Computed values

the Cu(100) surface at 1/4 monolayer carbon coverage was studied in RPBE (remark: the added element's arrangement is assumed), where its work function φ equals 4.74 eV.